First-principles data

bare Cu(111) versus β-Si3N4(0001) with 6.0 OH and 6.0 NH per nm², initial uptake of (cyclopentadienyl)trimethoxohafnium with no inhibitor, precursor at 10 Pa / transition-state theory on r2SCAN+rVV10 (no better than guessing on published processes) (remark: this method missed its lab check on sticking probabilities; first steps on ideal surfaces, not a film's selectivity; the limits are for a further step that takes 1 s or no time; the slab has a lower form; this approach missed its lab check on selectivity) / lower bound of log10 of the Cu(111)-to-hydroxylated-Si3N4 uptake-rate ratio at 250 °C: -2.4 / lower bound of log10 of the Cu(111)-to-hydroxylated-Si3N4 uptake-rate ratio at 350 °C: -3.3